DFT results

| compound | space group | case | functional | remark | result |
|---|---|---|---|---|---|
| ZrSiO4 | I41/amd | vacancy of Si next to interstitial H, charge -3 | r²SCAN | such values missed their lab check | initial-state chemical shift of the oxygen 1s binding energy, referenced to the perfect lattice, for the atom with the higher value of 2 distinct kinds lying 3.3 Å from the centre of the defect -0.68 eV; initial-state Si 2p core-level binding energy shift relative to the pristine crystal for an atom 3.4 Å from the defect center -0.71 eV; initial-state O 1s core-level binding energy shift relative to the pristine crystal for an atom 3.4 Å from the defect center -0.81 eV; initial-state O 1s core-level binding energy shift relative to the pristine crystal for an atom 3.7 Å from the defect center -0.85 eV |
| cubic Sc2O3 | Ia-3 | F on O's site next to F on O's site, charge -2 | r²SCAN | such values missed their lab check | initial-state O 1s core-level binding energy shift relative to the pristine crystal for an atom 4.2 Å from the defect center -0.46 eV |
| monoclinic HfO2 | P21/c | C on O's site next to Ti on Hf's site, charge -2, on the O site with 4 Hf at 2.14 to 2.25 Å | r²SCAN | such values missed their lab check | initial-state chemical shift of the oxygen 1s binding energy, referenced to the perfect lattice, for the atom with the higher value of 2 distinct kinds lying 3.2 Å from the centre of the defect -0.37 eV; oxygen 1s initial-state core-level shift (CLS) in binding energy with respect to the pristine crystal, for the one atom with the lower value among 2 inequivalent types 3.4 Å from the center of the defect -0.53 eV; initial-state chemical shift of the oxygen 1s binding energy, referenced to the perfect lattice, for the atom with the higher value of 2 distinct kinds lying 3.4 Å from the centre of the defect -0.43 eV; initial-state O 1s core-level binding energy shift relative to the pristine crystal for an atom 3.5 Å from the defect center -0.43 eV; initial-state O 1s core-level binding energy shift relative to the pristine crystal for an atom 3.7 Å from the defect center -0.43 eV |
| hexagonal La₂O₃ | P3̄m1, no. 164 | Ge–vacancy defect pair (Ge_{La}–V_{O}), Q = +3 e, one O site with CN = 6, d(O–La) = 2.73 Å, the other with CN = 4, d(O–La) = 2.37–2.45 Å | r²SCAN | such values missed their lab check | initial-state O 1s core-level binding energy shift relative to the pristine crystal for an atom 4.7 Å from the defect center 1.22 eV; initial-state O 1s core-level binding energy shift relative to the pristine crystal for an atom 5.0 Å from the defect center 0.38 eV; initial-state O 1s core-level binding energy shift relative to the pristine crystal for an atom 5.2 Å from the defect center 0.47 eV |
| cubic Y2O3 | Ia-3 | Al on Y's site next to interstitial O, charge -2, on the Y site with 6 O at 2.25 to 2.33 Å | r²SCAN | such values missed their lab check | initial-state O 1s core-level binding energy shift relative to the pristine crystal for an atom 0.9 Å from the defect center -1.18 eV; initial-state O 1s core-level binding energy shift relative to the pristine crystal for an atom 2.0 Å from the defect center -0.36 eV; initial-state E_B(defective) − E_B(pristine) for O 1s, averaged over 2 atoms 2.1 Å from the defect center -0.31 eV; initial-state O 1s core-level binding energy shift relative to the pristine crystal for an atom 3.1 Å from the defect center -0.70 eV; initial-state E_B(defective) − E_B(pristine) for O 1s, averaged over 2 atoms 3.2 Å from the defect center -0.76 eV; initial-state O 1s core-level binding energy shift relative to the pristine crystal for an atom 3.6 Å from the defect center -1.00 eV |
| HfZrO₄ | Pc, no. 7 | Sc–Sr defect pair (Sc_{Hf}–Sr_{Hf}), polar orthorhombic, layer-by-layer Hf/Zr ordering on (001), defect charge -1 | r²SCAN | such values missed their lab check | initial-state O 1s core-level binding energy shift relative to the pristine crystal for an atom 1.5 Å from the defect center 2.80 eV; initial-state O 1s core-level binding energy shift relative to the pristine crystal for an atom 1.8 Å from the defect center -0.12 eV; initial-state O 1s core-level binding energy shift relative to the pristine crystal for an atom 2.2 Å from the defect center -0.23 eV; oxygen 1s initial-state core-level shift (CLS) in binding energy with respect to the pristine crystal, for the one atom with the lower value among 2 inequivalent types 2.8 Å from the center of the defect -0.57 eV; initial-state chemical shift of the oxygen 1s binding energy, referenced to the perfect lattice, for the atom with the higher value of 2 distinct kinds lying 2.8 Å from the centre of the defect 2.60 eV; initial-state O 1s core-level binding energy shift relative to the pristine crystal for an atom 2.9 Å from the defect center -0.46 eV |
| monoclinic ZrO₂ | P2₁/c, no. 14 | Nb–vacancy defect pair (Nb_{Zr}–V_{Zr}), q = -3 | r²SCAN | such values missed their lab check | initial-state O 1s core-level binding energy shift relative to the pristine crystal for an atom 3.2 Å from the defect center -1.04 eV; initial-state O 1s core-level binding energy shift relative to the pristine crystal for an atom 3.3 Å from the defect center -0.63 eV; oxygen 1s initial-state core-level shift (CLS) in binding energy with respect to the pristine crystal, for the one atom with the lower value among 2 inequivalent types 3.5 Å from the center of the defect -1.10 eV; initial-state chemical shift of the oxygen 1s binding energy, referenced to the perfect lattice, for the atom with the higher value of 2 distinct kinds lying 3.5 Å from the centre of the defect -0.52 eV; initial-state O 1s core-level binding energy shift relative to the pristine crystal for an atom 3.9 Å from the defect center -0.44 eV; initial-state O 1s core-level binding energy shift relative to the pristine crystal for an atom 4.0 Å from the defect center -1.11 eV |
| cubic MgO | Fm3̄m, no. 225 | B–Sc defect pair (B_{Mg}–Sc_{Mg}), q = +2 | r²SCAN | such values missed their lab check | initial-state E_B(defective) − E_B(pristine) for O 1s, averaged over 2 atoms 1.7 Å from the defect center 0.58 eV; initial-state O 1s core-level binding energy shift relative to the pristine crystal for an atom 1.9 Å from the defect center 2.54 eV; initial-state O 1s core-level binding energy shift relative to the pristine crystal for an atom 2.6 Å from the defect center 1.16 eV; oxygen 1s initial-state core-level shift (CLS) in binding energy with respect to the pristine crystal, for the one atom with the lower value among 2 inequivalent types 2.7 Å from the center of the defect -0.08 eV; initial-state ΔE_B(O 1s) w.r.t. perfect crystal (avg. of 2 atoms at r = 2.7 Å from defect center, higher-valued of 2 site types at this r) 2.49 eV; initial-state O 1s core-level binding energy shift relative to the pristine crystal for an atom 3.0 Å from the defect center 1.02 eV |
| tetragonal HfSiO₄ | I4₁/amd, no. 141 | P–vacancy defect pair (P_{Si}–V_{O}), q = -1 | r²SCAN | such values missed their lab check | initial-state chemical shift of the oxygen 1s binding energy, referenced to the perfect lattice, for the atom with the higher value of 2 distinct kinds lying 3.3 Å from the centre of the defect -0.13 eV; initial-state E_B(defective) − E_B(pristine) for O 1s, averaged over 2 atoms 3.7 Å from the defect center -0.19 eV; initial-state O 1s core-level binding energy shift relative to the pristine crystal for an atom 4.6 Å from the defect center -0.83 eV; initial-state O 1s core-level binding energy shift relative to the pristine crystal for an atom 6.2 Å from the defect center -0.54 eV |
| alpha-Al2O3 | R-3c | Cl on O's site next to F on O's site, charge -2 | r²SCAN | such values missed their lab check | initial-state O 1s core-level binding energy shift relative to the pristine crystal for an atom 3.3 Å from the defect center -1.96 eV; initial-state O 1s core-level binding energy shift relative to the pristine crystal for an atom 3.6 Å from the defect center -1.37 eV |
| monoclinic Ga₂O₃ | - | In–Ga defect pair (In_{Ga}–Gaᵢ), charge state +3, at two Ga sites coordinated by 4 O at 1.84–1.87 Å and 6 O at 1.94–2.07 Å, respectively | r²SCAN | such values missed their lab check | initial-state E_B(defective) − E_B(pristine) for O 1s, averaged over 2 atoms 4.9 Å from the defect center 0.72 eV |
| bixbyite In₂O₃ | - | Mg–Zn defect pair (Mg_{In}–Zn_{In}), q = 0, 6-fold coordinated In site, host In–O bond lengths 2.13–2.23 Å | r²SCAN | such values missed their lab check | initial-state O 1s core-level binding energy shift relative to the pristine crystal for an atom 1.1 Å from the defect center -0.60 eV; initial-state O 1s core-level binding energy shift relative to the pristine crystal for an atom 2.0 Å from the defect center 1.83 eV; initial-state O 1s core-level binding energy shift relative to the pristine crystal for an atom 2.6 Å from the defect center -0.50 eV; oxygen 1s initial-state core-level shift (CLS) in binding energy with respect to the pristine crystal, for the one atom with the lower value among 2 inequivalent types 2.8 Å from the center of the defect -0.43 eV; initial-state chemical shift of the oxygen 1s binding energy, referenced to the perfect lattice, for the atom with the higher value of 2 distinct kinds lying 2.8 Å from the centre of the defect -0.01 eV; initial-state O 1s core-level binding energy shift relative to the pristine crystal for an atom 3.0 Å from the defect center -0.46 eV |
| rhombohedral LaAlO3 | R-3c | Mg on Al's site next to Sr on La's site, charge 0 | r²SCAN | such values missed their lab check | initial-state O 1s core-level binding energy shift relative to the pristine crystal for an atom 4.2 Å from the defect center -0.12 eV; initial-state O 1s core-level binding energy shift relative to the pristine crystal for an atom 4.3 Å from the defect center -0.03 eV; initial-state O 1s core-level binding energy shift relative to the pristine crystal for an atom 5.0 Å from the defect center 0.31 eV |